{"compound": "V_O3 (threefold site) adjacent to Sr in HfO2 with Δμ(O) = −4.5 eV", "method": "VASP (PBEsol, Makov-Payne)", "depth of the first electron [eV]": 0.977, "correlation energy U [eV]": 0.812, "binding energy [eV]": 1.79}